Simulation summary

Task: estimate the r2SCAN+rVV10 result for a neutral W monovacancy (V_W) (6-fold site) in W2AgYO8 (space group C2/m) (24-atom supercell, referenced to the pure elements).
Answer: formation energy 12.5 eV

Q: What does DFT (LDA) give for a neutral Au-on-Pt antisite (Au_Pt) in Au4Pt (space group I4/m) (Pt-rich case, periodic cell with 30 atoms) (remark: doubtful: it includes the strain energy of another functional's geometry)?
A: The formation energy is -0.4 eV.

Task: estimate the DFT (PBEsol) result for a neutral Pd-on-Zn antisite (Pd_Zn) in AlZnPdBa (space group R3m) (32-atom supercell, referenced to the pure elements).
Answer: formation energy -0.5 eV

Task: estimate the hybrid DFT (HSE06) result for a neutral C interstitial (C_i) in Sc8C2O (space group C2/m) (33-atom supercell, referenced to the pure elements) (remark: doubtful: it includes the strain energy of another functional's geometry).
Answer: formation energy -2.4 eV

Task: estimate the BEEF-vdW result for a neutral Ag monovacancy (V_Ag) (next to 4 Ag and 8 Pt) in Ag3Pt5 (space group Cmmm) (Pt-rich case, periodic cell with 32 atoms) (remark: doubtful: it includes the strain energy of another functional's geometry).
Answer: formation energy 0.7 eV

Task: estimate the DFT (LDA) result for a neutral As monovacancy (V_As) (site 6 of 6) in Ga5In2As6Sb (space group Imm2) (28-atom supercell, referenced to the pure elements) (remark: doubtful: it includes the strain energy of another functional's geometry).
Answer: formation energy 2.8 eV

Task: estimate the DFT (r2SCAN) result for a neutral C interstitial (C_i) in Nb6C5N (space group P-31m) (36-atom supercell, referenced to the pure elements).
Answer: formation energy 3.8 eV

Q: What does PET-OMat-S (machine-learned potential) give for a neutral C vacancy (site 1 of 2) in Hf5C3Sn2 (space group P-1) (30-atom cell, from the pure elements)?
A: The formation energy is 3.2 eV.

Q: What does hybrid DFT (HSE06) give for a neutral vanadium-on-Mn antisite in MnMoV2 (space group P4/mmm) (32-atom supercell, referenced to the pure elements) (remark: doubtful: it includes the strain energy of another functional's geometry)?
A: The formation energy is -1.4 eV.

Task: estimate the SevenNet-l3i5+D3(BJ) (machine-learned potential) result for a neutral Br monovacancy (V_Br) in CdCsCl2Br (space group P4/mmm) (40-atom supercell, referenced to the pure elements).
Answer: formation energy 1.9 eV

Task: estimate the r2SCAN+SOC result for a neutral N monovacancy (V_N) in filled β-Mn-type Ni2Mo3N (24-atom supercell, referenced to the pure elements).
Answer: formation energy 2.3 eV

Task: estimate the DFT (PBEsol) result for a neutral Mo monovacancy (V_Mo) (next to 2 Mo and 6 Ta) in Mo5Ta2 (space group R-3m) (Ta-rich case, periodic cell with 28 atoms).
Answer: formation energy 3.5 eV

Q: What does hybrid DFT (HSE06) give for a neutral As monovacancy (V_As) (next to 3 Al and 1 Ga) in Al3GaPAs3 (space group P3m1) (32-atom supercell, referenced to the pure elements) (remark: doubtful: it includes the strain energy of another functional's geometry)?
A: The formation energy is 4.2 eV.

Q: What does MS1 give for a neutral vanadium interstitial in VNbTa6C4 (space group P3m1) (48-atom supercell, referenced to the pure elements) (remark: doubtful: it includes the strain energy of another functional's geometry)?
A: The formation energy is 3.4 eV.

Q: What does hybrid DFT (HSE06) give for a neutral O monovacancy (V_O) (next to 3 Cr and 1 Mn) in FeCr3Mn2O8 (space group R-3m) (28-atom supercell, referenced to the pure elements) (remark: doubtful: it includes the strain energy of another functional's geometry)?
A: The formation energy is 5.4 eV.

Task: estimate the r2SCAN+SOC result for a neutral Pd-on-Al antisite in Pt2Pd5Al (space group Pbam) (32-atom cell, from the pure elements) (remark: doubtful: it includes the strain energy of another functional's geometry).
Answer: formation energy 2.5 eV